Computed values

With PBE, we obtain for Mg2Pr [Fd-3m, No. 227] a lattice constant a of 8.733 Å. When it is measured, a = 8.696 Å.
With r2SCAN, we obtain for Ge4STe3 [Cm, No. 8] a lattice constant a of 11.97 Å, a lattice constant b of 8.113 Å and a lattice constant c of 4.412 Å.
With PBEsol, we obtain for S substituting for Cl in Cs2AgYCl6 [I4/mmm] (1 in 18) a lattice constant a of 7.418 Å, a lattice constant c of 10.69 Å, a mean distance from the doped site to its 2 nearest neighbours of 2.523 Å and a change in volume per atom of -0.334 %.
With PBEsol, we obtain for a two-dimensional crystal of PtS2 (at an in-plane biaxial strain of +2%) a lattice constant a of 3.605 Å and a height between the outermost atoms of 2.351 Å.